First-principles data

## (001)-oriented Cu2NiSn surface [Cmcm, no. 63], d_slab = 4.3 Å
AM05 results
work function: 4.33 eV

## MgCdZn4O6 [Cm], neutral Zn vacancy (site 3 of 4), 36-atom cell, from the pure elements
DFT-PBE results
defect formation energy: 5.39 eV